[r2SCAN+U shifted to the HSE06 gap] PbUNbO6 [P-31c]: refractive index at 589 nm (across c) = 2.29, refractive index at 589 nm (along c) = 2.13
[DFT (r2SCAN)] Pt2CuAg2O6 [C2/m, No. 12]: elastic constant (C11) = 195 GPa, elastic constant (C12) = 78.2 GPa, elastic constant (C13) = 70.6 GPa, elastic constant (C22) = 183 GPa, elastic constant (C23) = 76.5 GPa, elastic constant (C33) = 227 GPa
[DFT (r2SCAN)] RaAc2F8 [C2/m]: field gradient Vzz (Ra) = 14.9 ×10²¹ V/m², field gradient's asymmetry (Ra) = 0.19, field gradient Vzz (Ac) = 21.6 ×10²¹ V/m², field gradient's asymmetry (Ac) = 0.32
[DFT (r2SCAN)] ScRhIr2B2 [Cmmm]: formation energy = -0.70 eV per atom
[r2SCAN+rVV10] Te2SeO7 [Pmn2_1, No. 31]: elastic constant (C11) = 62.3 GPa, elastic constant (C12) = 36.1 GPa, elastic constant (C13) = 20.7 GPa, elastic constant (C22) = 53.9 GPa, elastic constant (C23) = 19.9 GPa, elastic constant (C33) = 50.4 GPa
[DFT (r2SCAN)] Nd7O17Se4Cl3 [P-1, No. 2] (remark: 4f levels left out): computed band gap = 4.35 eV
[r2SCAN+rVV10] PbN2Cl2 [C2/m, No. 12]: volume = 28.1 Å³ per atom
[DFT (r2SCAN)] Al3LaSi [I4mm, No. 107]: nearest neighbours (Al–Si) = 2.55 Å, nearest neighbours (La–Si) = 3.25 Å
[r2SCAN+rVV10 shifted to the HSE06 gap] TiBa4Sb4 [P4_2/nmc, No. 137]: refractive index at long wavelengths = 3.13, electronic permittivity = 9.78, refractive index at 589 nm = 3.15, birefringence at long wavelengths = 0.140, birefringence at 589 nm = 0.309, onset of direct absorption at 1 per μm = 1.14 eV
[r2SCAN+rVV10] HgAg2GeTe4 [I-4, No. 82]: hole mass (in the ab plane) = 0.53 m_e, hole mass (along c) = 0.48 m_e
[DFT (r2SCAN)] Pd4PtCu5 [P4/mmm]: states at Fermi level with spin-orbit coupling = 0.66 per eV per atom
[DFT (r2SCAN)] SnInMg2Ba [P4/nmm, No. 129]: reflectance (450 nm) = 51 %, reflectance (550 nm) = 48 %, reflectance (633 nm) = 42 %, reflectance (650 nm) = 41 %